PBEsol+SOC run on Si2CGe in P-4m2, No. 115 (remark: doubtful: it includes the strain energy of another functional's geometry) finished: formation energy per atom = 0.26 eV/atom
DFT (LDA) run on ordered SnSe1.25Te0.75 in P3m1, No. 156 finished: density of states within about 0.4 eV of the Fermi energy = 0.461 states/eV per atom
DFT (LDA) run on Ti2HfMoC4 in C2/m, -1.2% uniaxial strain along [010] finished: density of states within about 0.2 eV of the Fermi energy = 0.341 states/eV per atom, ΔE vs. the undeformed cell = 2.349 meV per atom, axial stress under uniaxial loading (tensile positive) = -5.980 GPa
PET-OMat-S (machine-learned potential) run on Ti2Ag in I4/mmm, at 1.5 GPa finished: softest optical mode frequency at q = 0 (negative if unstable) = 129.7 cm-1
RPBE+D3 run on In2Ga2Se3Te in P3m1, No. 156 finished: calculated electronic band gap = 0.35 eV
rVV10 run on CdZnS2 in P-6m2 (remark: doubtful: the gap is so narrow that the bands may be inverted) finished: m_e* = 0.14 m₀
revTPSS run on CoMo in Pm-3m, No. 221 (remark: doubtful) finished: mean Fermi velocity ⟨v_F⟩ = 4.305 10⁵ m/s
LAK run on Cu2In2O5 in P63/mmc, No. 194 finished: calculated electronic band gap = 0.00 eV